First-principles data

strontium palladium copper antimonide SrPdCuSb₂ (I4̄m2)
functional: r²SCAN
visible light transmittance of a 10 nm film: 34 %